Ge2S3 in R-3, +1% uniaxial strain along [0001] | rVV10 | calculated bandgap: 0.3 eV
MoCr8 in I4/mmm | HSE06 | calculated bandgap: 0.0 eV
Ruddlesden-Popper Ba2SnO4 in I4/mmm, +2% uniaxial strain along [110] | r2SCAN | calculated bandgap: 3.4 eV
trigonal CsGeSbI₆ in P312, no. 149, pressurized to 1 GPa | MGGAC | calculated bandgap: 2.9 eV